Simulation summary

Crystal; Symmetry; System; expt.; Theory; Result
orthorhombic Y₂TaNbO₈; No. 71; -; -; PBE; "lattice constant a 6.484 Å; lattice constant b 6.954 Å; lattice constant c 7.186 Å; density 5.942 g/cm³; mean distance to the nearest neighbour 2.033 Å; shortest distance from Ta to its first shell of neighbours 1.965 Å"
trigonal InGaAlSb₃; No. 156; (0001) biaxial strain, ε = +0.5%; -; PBE; "lattice constant a 4.525 Å; lattice constant c 10.99 Å; density 4.915 g/cm³; mean distance to the nearest neighbour 2.723 Å; shortest distance from Al to its first shell of neighbours 2.701 Å; longest distance from Al to its first shell of neighbours 2.743 Å"
tetragonal Mn₂Co₃Ni₃; No. 115; uniaxially strained by +1% along [001]; -; PBE; "lattice constant a 3.552 Å; lattice constant c 7.054 Å; density 8.635 g/cm³; mean distance to the nearest neighbour 2.492 Å; shortest distance from Ni to its first shell of neighbours 2.500 Å; longest distance from Ni to its first shell of neighbours 2.525 Å"
baddeleyite-type TiO₂; -; (010) biaxial strain, ε = -1.5%; unstrained TiO2 (akaogiite, P21/c): density 4.72 g/cm³; PBEsol; "lattice constant a 4.715 Å; lattice constant b 4.926 Å; lattice constant c 4.930 Å; density 4.704 g/cm³; mean distance to the nearest neighbour 1.929 Å; shortest distance from Ti to its first shell of neighbours 1.892 Å"